Computed values

According to transition-state theory on RPBE, an isolated Ni adatom on one pseudomorphic Ni layer grown on Co(0001) (remark: not checked against measurements; the added element's arrangement is assumed; only a scale, as the barrier is under 3 kT) has a jump rate per path along the easiest diffusion direction at 100 °C of 1.3e+11 s⁻¹, a jump rate per path along the easiest diffusion direction at 250 °C of 2.8e+11 s⁻¹ and a jump rate per path along the easiest diffusion direction at 400 °C of 4.5e+11 s⁻¹.
At the transition-state theory on r²SCAN+rVV10 level, an isolated Ru adatom on Mo(110) whose top layer contains Ti at a fraction of 1/4 (remark: not checked against measurements; the added element's arrangement is assumed) shows a jump rate per path along the easiest diffusion direction at 25 °C of 0.042 s⁻¹, a jump rate per path along the easiest diffusion direction at 100 °C of 24 s⁻¹, a jump rate per path along the easiest diffusion direction at 250 °C of 32000 s⁻¹ and a jump rate per path along the easiest diffusion direction at 400 °C of 1.7e+06 s⁻¹.
At the transition-state theory on PBEsol with r²SCAN+rVV10's prefactor level, an individual Mo adatom on Ir(111) at +1.5% (tensile) in-plane biaxial strain (remark: not checked against measurements) shows a jump rate per path along the easiest diffusion direction at 25 °C of 120 s⁻¹, a jump rate per path along the easiest diffusion direction at 100 °C of 15000 s⁻¹, a jump rate per path along the easiest diffusion direction at 250 °C of 3.9e+06 s⁻¹ and a jump rate per path along the easiest diffusion direction at 400 °C of 8.3e+07 s⁻¹.
At the transition-state theory on r²SCAN+rVV10 level, a single Mo adatom on two layers of pseudomorphic W on Ta(110) (remark: not checked against measurements; the added element's arrangement is assumed) shows a jump rate per path along the easiest diffusion direction at 25 °C of 0.012 s⁻¹, a jump rate per path along the easiest diffusion direction at 100 °C of 8.2 s⁻¹, a jump rate per path along the easiest diffusion direction at 250 °C of 14000 s⁻¹ and a jump rate per path along the easiest diffusion direction at 400 °C of 910000 s⁻¹.
At the transition-state theory on rev-vdW-DF2 with r²SCAN+rVV10's prefactor level, one adsorbed Zn atom on the bare (10-10) surface of GaN (remark: the same calculation in r2SCAN+rVV10 missed its lab check on barriers) shows a jump rate per path along the easiest diffusion direction at 25 °C of 130000 s⁻¹, a jump rate per path along the easiest diffusion direction at 100 °C of 5.2e+06 s⁻¹, a jump rate per path along the easiest diffusion direction at 250 °C of 3.6e+08 s⁻¹ and a jump rate per path along the easiest diffusion direction at 400 °C of 3.8e+09 s⁻¹.
At the transition-state theory on RPBE with r²SCAN+rVV10's prefactor level, one adsorbed Co atom on the bare (100) surface of TiN (remark: the same calculation in r2SCAN+rVV10 missed its lab check on barriers; the program warned about an electronic state; functionals disagree on its spin) shows a jump rate per path along the easiest diffusion direction at 25 °C of 1.7e+08 s⁻¹, a jump rate per path along the easiest diffusion direction at 100 °C of 1.1e+09 s⁻¹, a jump rate per path along the easiest diffusion direction at 250 °C of 9e+09 s⁻¹ and a jump rate per path along the easiest diffusion direction at 400 °C of 2.9e+10 s⁻¹.
According to transition-state theory on rev-vdW-DF2 with r²SCAN+rVV10's prefactor, one Rh atom adsorbed on the bare (0001) surface of α-Al2O3 (remark: the same calculation in r2SCAN+rVV10 missed its lab check on barriers) has a jump rate per path along the easiest diffusion direction at 25 °C of 160000 s⁻¹, a jump rate per path along the easiest diffusion direction at 100 °C of 4.4e+06 s⁻¹, a jump rate per path along the easiest diffusion direction at 250 °C of 1.9e+08 s⁻¹ and a jump rate per path along the easiest diffusion direction at 400 °C of 1.6e+09 s⁻¹.
At the transition-state theory on PBEsol with r²SCAN+rVV10's prefactor level, an individual Ni adatom on Cu(111) at +1.5% (tensile) in-plane biaxial strain (remark: not checked against measurements; only a scale, as the barrier is under 3 kT) shows a jump rate per path along the easiest diffusion direction at 25 °C of 2.5e+11 s⁻¹, a jump rate per path along the easiest diffusion direction at 100 °C of 3.8e+11 s⁻¹, a jump rate per path along the easiest diffusion direction at 250 °C of 6.3e+11 s⁻¹ and a jump rate per path along the easiest diffusion direction at 400 °C of 8.4e+11 s⁻¹.
At the transition-state theory on r²SCAN+rVV10 level, an isolated W adatom on a monolayer of Mo grown pseudomorphically on W(110) (remark: not checked against measurements; the added element's arrangement is assumed) shows a jump rate per path along the easiest diffusion direction at 25 °C of 0.31 s⁻¹, a jump rate per path along the easiest diffusion direction at 100 °C of 110 s⁻¹, a jump rate per path along the easiest diffusion direction at 250 °C of 89000 s⁻¹ and a jump rate per path along the easiest diffusion direction at 400 °C of 3.6e+06 s⁻¹.
According to transition-state theory on PBEsol with r²SCAN+rVV10's prefactor, an individual Mo adatom on monolayer graphene (remark: the same calculation in r2SCAN+rVV10 missed its lab check on barriers; assumes that the spin changes freely along the path; functionals disagree on its spin) has a jump rate per path along the easiest diffusion direction at 25 °C of 26000 s⁻¹, a jump rate per path along the easiest diffusion direction at 100 °C of 740000 s⁻¹, a jump rate per path along the easiest diffusion direction at 250 °C of 3.4e+07 s⁻¹ and a jump rate per path along the easiest diffusion direction at 400 °C of 2.9e+08 s⁻¹.
At the transition-state theory on r²SCAN+rVV10 level, a single Mo adatom on bare CoSi2(111), ending in a Si-Co-Si trilayer (remark: this method missed its lab check on barriers) shows a jump rate per path along the easiest diffusion direction at 25 °C of 1.2e-29 s⁻¹, a jump rate per path along the easiest diffusion direction at 100 °C of 3.4e-21 s⁻¹, a jump rate per path along the easiest diffusion direction at 250 °C of 1.5e-11 s⁻¹ and a jump rate per path along the easiest diffusion direction at 400 °C of 3.2e-06 s⁻¹.
At the transition-state theory on HSE06//r²SCAN+rVV10 level, a single Ge adatom on bare Ge(100), with buckled dimers (p(2×2)) (remark: the same calculation in r2SCAN+rVV10 missed its lab check on barriers; the prefactor is assumed, and may be tenfold off) shows a jump rate per path along the easiest diffusion direction at 25 °C of 480 s⁻¹, a jump rate per path along the easiest diffusion direction at 100 °C of 65000 s⁻¹, a jump rate per path along the easiest diffusion direction at 250 °C of 1.9e+07 s⁻¹ and a jump rate per path along the easiest diffusion direction at 400 °C of 4.7e+08 s⁻¹.
At the transition-state theory on rev-vdW-DF2 with r²SCAN+rVV10's prefactor level, one adsorbed Cu atom on the bare (110) surface of GaAs (remark: the same calculation in r2SCAN+rVV10 missed its lab check on barriers; the adatom is metastable, as it's lower once it enters or rearranges the surface; only a scale, as the barrier is under 3 kT) shows a jump rate per path along the easiest diffusion direction at 100 °C of 1.8e+11 s⁻¹, a jump rate per path along the easiest diffusion direction at 250 °C of 3.7e+11 s⁻¹ and a jump rate per path along the easiest diffusion direction at 400 °C of 5.6e+11 s⁻¹.
At the transition-state theory on r²SCAN+rVV10 with PBEsol's prefactor level, a single Cu adatom on two layers of pseudomorphic Ir on Rh(111) (remark: not checked against measurements; the program warned about an electronic state; the slab's magnetism may be an artefact; the added element's arrangement is assumed) shows a jump rate per path along the easiest diffusion direction at 25 °C of 4.8e+09 s⁻¹, a jump rate per path along the easiest diffusion direction at 100 °C of 1.6e+10 s⁻¹ and a jump rate per path along the easiest diffusion direction at 250 °C of 6.6e+10 s⁻¹.
According to transition-state theory on r²SCAN+rVV10, a cobalt adatom on platinum (111) (remark: this method missed its lab check on barriers) has a jump rate per path along the easiest diffusion direction at 25 °C of 1.9e+09 s⁻¹, a jump rate per path along the easiest diffusion direction at 100 °C of 6.5e+09 s⁻¹ and a jump rate per path along the easiest diffusion direction at 250 °C of 2.7e+10 s⁻¹.
At the transition-state theory on r²SCAN+rVV10 level, a boron adatom on ruthenium (0001) (remark: this method missed its lab check on barriers) shows a jump rate per path along the easiest diffusion direction at 25 °C of 13000 s⁻¹, a jump rate per path along the easiest diffusion direction at 100 °C of 790000 s⁻¹, a jump rate per path along the easiest diffusion direction at 250 °C of 8.5e+07 s⁻¹ and a jump rate per path along the easiest diffusion direction at 400 °C of 1.1e+09 s⁻¹.
At the transition-state theory on r²SCAN+rVV10 with rev-vdW-DF2's prefactor level, an adsorbed Co monomer on the clean (001) surface of beta-Mo2N (remark: this method missed its lab check on barriers; the slab's magnetism may be an artefact) shows a jump rate per path along the easiest diffusion direction at 25 °C of 0.019 s⁻¹, a jump rate per path along the easiest diffusion direction at 100 °C of 14 s⁻¹, a jump rate per path along the easiest diffusion direction at 250 °C of 25000 s⁻¹ and a jump rate per path along the easiest diffusion direction at 400 °C of 1.6e+06 s⁻¹.
At the transition-state theory on HSE06//r²SCAN+rVV10 with r²SCAN+rVV10's prefactor level, one adsorbed Ag atom on the bare (10-10) surface of AlN (remark: the same calculation in r2SCAN+rVV10 missed its lab check on barriers) shows a jump rate per path along the easiest diffusion direction at 25 °C of 2.4e+07 s⁻¹, a jump rate per path along the easiest diffusion direction at 100 °C of 2.3e+08 s⁻¹, a jump rate per path along the easiest diffusion direction at 250 °C of 3.1e+09 s⁻¹ and a jump rate per path along the easiest diffusion direction at 400 °C of 1.3e+10 s⁻¹.
At the transition-state theory on PBEsol level, a molybdenum adatom on palladium (100) (remark: the same calculation in r2SCAN+rVV10 missed its lab check on barriers; the adatom is metastable, as it's lower once it enters or rearranges the surface; functionals disagree on its spin) shows a jump rate per path along the easiest diffusion direction at 25 °C of 2.2e-19 s⁻¹, a jump rate per path along the easiest diffusion direction at 100 °C of 4.4e-13 s⁻¹, a jump rate per path along the easiest diffusion direction at 250 °C of 6.9e-06 s⁻¹ and a jump rate per path along the easiest diffusion direction at 400 °C of 0.067 s⁻¹.
According to transition-state theory on PBEsol with r²SCAN+rVV10's prefactor, a single Cl adatom on Al(111) (remark: the same calculation in r2SCAN+rVV10 missed its lab check on barriers; only a scale, as the barrier is under 3 kT) has a jump rate per path along the easiest diffusion direction at 250 °C of 1.9e+11 s⁻¹ and a jump rate per path along the easiest diffusion direction at 400 °C of 3e+11 s⁻¹.
According to transition-state theory on HSE06//r²SCAN+rVV10 with r²SCAN+rVV10's prefactor, an adsorbed Co monomer on Si(100)-(2×1) with one Cl at each end of every surface dimer (remark: the same calculation in r2SCAN+rVV10 missed its lab check on barriers; it lies within the top layers, so is no ordinary adatom; may depend on the cell and k-mesh; functionals disagree on its spin) has a jump rate per path along the easiest diffusion direction at 25 °C of 4300 s⁻¹, a jump rate per path along the easiest diffusion direction at 100 °C of 330000 s⁻¹, a jump rate per path along the easiest diffusion direction at 250 °C of 4.8e+07 s⁻¹ and a jump rate per path along the easiest diffusion direction at 400 °C of 7.6e+08 s⁻¹.